First-principles data

SrFe2O6 in P-31m by DFT-r2SCAN -> elastic stiffness constant C33 140.2 GPa, elastic stiffness constant C44 45.16 GPa, highest spin magnetic moment among all atomic sites 2.470 μ_B, Poisson's ratio from the Hill-averaged bulk and shear moduli 0.311, longitudinal sound velocity v_l (polycrystalline) 6.436 km s⁻¹, isotropic aggregate V_S 3.373 km s⁻¹
Ti₂SbTe₂ in R3̄m by rVV10 -> elastic stiffness constant C33 57.18 GPa, elastic stiffness constant C44 17.85 GPa, Poisson's ratio from the Hill-averaged bulk and shear moduli 0.280
RhMnCaP₂ in I4̄m2 by DFT-PBEsol -> elastic stiffness constant C33 141.9 GPa, elastic stiffness constant C44 85.56 GPa, Poisson's ratio from the Hill-averaged bulk and shear moduli 0.202, longitudinal sound velocity v_l (polycrystalline) 6.399 km s⁻¹, isotropic aggregate V_S 3.913 km s⁻¹, Debye characteristic temperature from elastic data 522.4 K
Al₄CuIr₂ in R3̄m by DFT-PBEsol -> elastic stiffness constant C33 269.7 GPa, elastic stiffness constant C44 59.97 GPa, Poisson's ratio from the Hill-averaged bulk and shear moduli 0.313, longitudinal sound velocity v_l (polycrystalline) 5.438 km s⁻¹, isotropic aggregate V_S 2.838 km s⁻¹, Debye characteristic temperature from elastic data 387.1 K